Simulation summary

ZrNbMoIr (F-43m, cubic)
functional: HSE03
near-Fermi-level density of states (DOS, window half-width ≈ 0.4 eV): 0.332 states/eV per atom

BaSrIn2I6 (R3, rhombohedral)
functional: HSE
calculated electronic band gap: 3.5 eV

Ba2CdP2 (Cmc21), (100) surface, 6.7 Å film
functional: optPBE-vdW
ionisation energy: 3.6 eV

Ca3Pd4Bi2 (C2/m, monoclinic), neutral palladium monovacancy (9-fold site), 36-atom cell
functional: r²SCAN+SOC
near-Fermi-level density of states (DOS, window half-width ≈ 0.4 eV): 0.325 states/eV per atom

α-ThCl4, (100) face, 12.9 Å film
functional: HSE
average nearest-neighbor distance ⟨d_NN⟩: 2.724 Å
z_max − z_min of the slab's atomic positions: 13.83 Å
minimum distance between any two atoms: 2.540 Å

Be2CdSe3 (Fdd2, orthorhombic)
functional: r²SCAN
electron band mass: 0.22 m_e

Ti4NbW3Cu4 (I4mm, tetragonal)
functional: GGA-PBEsol
near-Fermi-level density of states (DOS, window half-width ≈ 0.4 eV): 0.659 states/eV per atom
shear modulus (VRH average): 72.49 GPa
VRH Young's modulus: 192.5 GPa
highest Γ-point phonon frequency of the simulation cell: 278.5 cm-1
enthalpy of mixing ΔH_mix from the P4/nmm end members TiWCu and TiNbCu: 1.317 meV/atom
Voigt-Reuss-Hill Poisson ratio ν_VRH: 0.328

ordered SrAl0.75In0.25 (Pm, monoclinic)
functional: r²SCAN
volume: 38 Å³ per atom

Hf2TiNbN4 (R3m, rhombohedral), (11-20) face, 4.7 Å film
functional: r²SCAN+D3(BJ)
near-Fermi-level density of states (DOS, window half-width ≈ 0.2 eV): 0.415 states/eV per atom

Zr3SSe3Te2 (P3m1, trigonal), niobium-on-zirconium substitution (site 3 of 3), 1 in 12
functional: HSE06+D3(BJ)
near-Fermi-level density of states (DOS, window half-width ≈ 0.4 eV): 0.238 states/eV per atom

SrMgC4 (C2/m, monoclinic)
functional: BEEF-vdW
hole effective mass m_h* harmonically averaged over directions: 2.068 m_e

TaTi2O6 (P-31m)
functional: r²SCAN
cell parameter a: 4.981 Å
c-axis lattice parameter: 4.457 Å
crystal density: 6.462 g/cm^3
average nearest-neighbor distance ⟨d_NN⟩: 1.991 Å
minimum distance between any two atoms: 1.990 Å